DFT results

C13H9NOS in P2_1; r2SCAN+rVV10; mean Bader basin volume (C) 9.7 Å³; mean Bader basin volume (H) 6.4 Å³; mean Bader basin volume (O) 18.4 Å³; mean Bader basin volume (N) 15.7 Å³; mean Bader basin volume (S) 23.8 Å³